{"compound": "alpha-PbF2", "space_group": "Pnma, #62", "method": "HSE", "computed band gap [eV]": 5.36, "lab value": "PbF2 (phase not stated): band gap 5.8 eV (300 K)"}
{"compound": "TlBCl4", "space_group": "P-1, #2", "system": "compare: structure", "method": "PBE against the same structure", "energy in PBE above the lower structure in its try's report [meV per atom]": 38}